Simulation summary

formula  symmetry  functional  remark  E_f [eV atom⁻¹]
ZrHfLa2N2O4  C2  r²SCAN+D3(BJ)  -  -3.13
Zn4Hg2MgO7  R3m  LDA  doubtful: it includes the strain energy of another functional's geometry  -1.39
CdCaSi  P63/mmc  LDA  -  -0.36
RbLaSnBr6  P312  LDA  doubtful: it includes the strain energy of another functional's geometry  -1.77